Computed values

According to PBEsol, La2CdO4 [Cmce] has a calculated band gap of 1.75 eV.

According to SCAN, KTlPb2Br6 [R3] has a calculated band gap of 2.71 eV.